Simulation summary

r2SCANh run on Cu8TlAl27As18Se18 in P-4m2 finished: theoretical band gap = 1.4 eV
DFT (r2SCAN) run on Ba₂Y(BO₃)₂Cl in P2₁/m, monoclinic finished: theoretical band gap = 4.8 eV
hybrid DFT (HSE06) run on CaFeTeO6 in C2 finished: theoretical band gap = 2.1 eV
hybrid DFT (HSE06) run on CuPSe in Pnma finished: theoretical band gap = 0.0 eV
DFT (r2SCAN) run on intermetallic Ca₃Mg₇Pt₄ in C2/m, monoclinic finished: theoretical band gap = 0.0 eV
hybrid DFT (HSE06) run on Li2Ni3AlO6 in C2 finished: theoretical band gap = 2.1 eV
hybrid DFT (HSE06) run on Ag3(CO3)2 in P-1 finished: theoretical band gap = 1.5 eV
hybrid DFT (HSE06) run on potassium zinc selenide (K₂Zn₂Se₃) in C2/c, monoclinic finished: theoretical band gap = 2.6 eV